First-principles data

We ran r2SCAN ΔSCF on r2SCAN+rVV10 geometries on a surface O atom (bonded to H and 2 Zn; accepting an H bond from O; 0.2 Å above the adsorbate-free surface's top heavy atom) beside the adsorbed product of the step O-H* + GaEt3 → O-GaEt2* + C2H6 on hydroxylated wurtzite ZnO(0001) (5.6 bridging OH/nm²) (adsorbed at an areal density of 0.92/nm²) (remark: its lab check passed, but had no case like this; the slab has an unscreened polarization field; the product may have lower forms) and found that its ΔBE_final(O 1s) vs. substrate peak is 1.01 eV.